Calculated properties

unsupported (110) nanosheet comprising 8 cationic layers of orthorhombic Pca21-HfO₂, P ∥ c, 1 × (O → NH) per face, 36 Å² cell
functional: HSE06 on r2SCAN+rVV10 geometries
remark: not checked against measurements
surface formation energy (mean of both faces, relative to the crystal and free NH3 and H2O at 0 K): 2.1 J m-2
E_form referenced to monoclinic P21/c bulk and free molecular NH₃ and H₂O at 0 K: 677.9 meV per cation
bulk energy difference ΔE, parent phase minus monoclinic (P21/c) phase: 72.4 meV per cation
E_sub per O replaced by NH (referenced to the clean slab, NH₃ consumed, H₂O formed, negative if favored): 1.052 eV

free-standing (1̄01) slab of monoclinic (P21/c) ZrO₂ with 8 cation layers, 35 Å² surface cell, each side modified by 1 × (−3 O, +2 N)
functional: r2SCAN+rVV10
remark: not checked against measurements
surface formation energy (mean of both faces, relative to the crystal and free NH3 and H2O at 0 K): 3.8 J m-2
E_form referenced to monoclinic P21/c bulk and free molecular NH₃ and H₂O at 0 K: 1037.1 meV per cation
reaction energy per 3 O replaced by 2 N in the bare film, consuming NH₃ and releasing H₂O (negative if favorable): 4.644 eV
abs(E_vac(top face) − E_vac(bottom face)): 0.00 eV
Δ(E_vac − E_VBM) relative to the bare film (bulk VBM, mean of the two faces): 0.24 eV